DFT-r2SCAN run on Fe–B–C amorphous alloy (67 at.% Fe, 28 at.% B and 5 at.% C) (remark: a learned potential made the glass) finished: mass density (ρ) = 7.080 g/cm^3, mean coordination number = 11.6, average bond length = 2.381 Å, formation energy = 0.0205 eV per atom
r2SCAN+rVV10 run on amorphous In77Sn23 oxide (remark: a learned potential made the glass) finished: mass density (ρ) = 6.800 g/cm^3, modulus of elasticity in tension = 112 GPa, mean cation coordination number = 5.69, average bond length = 2.134 Å, formation energy = -1.78 eV per atom
r2SCAN+rVV10 run on amorphous Zn51Sn25In24 oxide (remark: a learned potential made the glass) finished: mass density (ρ) = 6.230 g/cm^3, modulus of elasticity in tension = 106 GPa, mean cation coordination number = 4.97, average bond length = 2.058 Å, formation energy = -1.67 eV per atom
r2SCAN+rVV10 run on a-SiLaON (35.3 at.% Si, 7.2 at.% La, 9.8 at.% O and 47.7 at.% N) (remark: a learned potential made the glass) finished: mass density (ρ) = 3.794 g/cm^3, modulus of elasticity in tension = 182 GPa, mean cation coordination number = 4.51, average bond length = 1.967 Å, formation energy = -1.54 eV per atom